RbTiNbO5 (rubidium titanium niobium oxide) (space group Pnma) / r²SCAN / modulus of rigidity (G): 40 GPa / Young's modulus: 103 GPa
Y4InSe6 (space group Cmcm) / r²SCAN+rVV10 / modulus of rigidity (G): 25 GPa / Young's modulus: 64 GPa
Cs8NiAu8I15Br8 (space group P1) / r²SCAN+rVV10 / modulus of rigidity (G): 6 GPa / Young's modulus: 17 GPa
Zr5NiSn3 (space group P63/mcm) / r²SCAN / modulus of rigidity (G): 64 GPa / Young's modulus: 163 GPa